{"compound": "M'-yttrium tantalate", "space_group": "P2/c", "system": "uniaxial strain ε = -2% along [001]", "method": "GGA-PBEsol", "longest distance from Y to its first shell of neighbours [Å]": 2.516, "mean transverse strain [%]": 0.660}